Simulation summary

compound & symmetry & method & result \\
\hline
Ba2Ti3S8 & C2/m & r2SCAN+rVV10 & elastic tensor component C$_{44}$ 23.1 GPa; elastic tensor component C$_{55}$ 31.3 GPa; elastic tensor component C$_{66}$ -0.2 GPa; elastic tensor component C$_{15}$ 1.3 GPa; elastic tensor component C$_{25}$ 6.2 GPa; elastic tensor component C$_{35}$ 4.4 GPa \\
Ti$_5$Sn$_3$P & P6$_3$/mcm, #193 & r2SCAN meta-GGA & density of electronic states at ε$_F$ 0.56 per eV per atom \\